Simulation summary

When ordered LiGaSe1.5Te0.5 (space group C2) is calculated with r²SCAN, the mean electron mass is 0.28 m_e.
We ran r2SCAN+D3(BJ) on HfGeO4 (hafnium germanate) (space group I4_1/amd) and found that its mean electron mass is 0.47 m_e.
When Sr2V2O7 (strontium pyrovanadate) (space group C2/m) is calculated with r²SCAN (remark: doubtful), the mean electron mass is 2.33 m_e.
When B7As2Sb5 (space group R3m) is calculated with r²SCAN, the mean electron mass is 0.30 m_e.
When Ba3In2As2P2 (space group C2) is calculated with r2SCAN+D4, the mean electron mass is 0.29 m_e.
When Sr2GaNbO6 (space group I4/m) is calculated with EV93 (remark: doubtful), the mean electron mass is 1.55 m_e.
We ran PBEsol on ordered SrLaAgSe1.5S1.5 (space group Cm) and found that its mean electron mass is 0.43 m_e.
When ordered Mg0.75Cd0.25S0.75Se0.25 (space group Cm) is calculated with optB88-vdW, the mean electron mass is 0.22 m_e.
When Mg2CdHgTe4 (space group Pm) is calculated with r²SCAN, the mean electron mass is 0.14 m_e.
When BaCa3BiTe2Br (space group Immm) is calculated with r²SCAN (remark: doubtful), the mean electron mass is 0.39 m_e.
We ran mTASK on ordered Mg0.5Zn0.5Se (space group I-42d) and found that its mean electron mass is 0.26 m_e.
When ordered BeZn0.75Cd0.25Se2 (space group P1) is calculated with PBEsol, the mean electron mass is 0.16 m_e.